rhombohedral ScInAl$_2$N$_4$ [No. 160]; GAM; lowest q = 0 optical phonon frequency ν$_{opt}$ (minus sign if imaginary): 105.6 1/cm
Nb2BC [Amm2], on the lattice of V2BC; MACE-MPA-0 (machine-learned potential); lowest q = 0 optical phonon frequency ν$_{opt}$ (minus sign if imaginary): 278.4 1/cm
monoclinic AsPTe$_3$ [No. 8]; rVV10; lowest q = 0 optical phonon frequency ν$_{opt}$ (minus sign if imaginary): 37.46 1/cm
2H-CuAlO$_2$ [No. 194], +1.6% biaxial strain parallel to (10$\bar{1}$0), zero out-of-plane strain; HSEsol; lowest q = 0 optical phonon frequency ν$_{opt}$ (minus sign if imaginary): 80.11 1/cm